- InGaZnO$_4$ in a low-density amorphous state at 5.53 g/cm³, O atom (bonded to 1 In, 1 Ga and 1 Zn at 1.82 to 2.08 Å), melt-quench model no. 7, without defects: r2SCAN with semicore states (remark: such values missed their lab check; a learned potential made the glass; the sign means little, as η is near 1) nuclear quadrupole coupling constant C_Q of ¹⁷O -4.48 MHz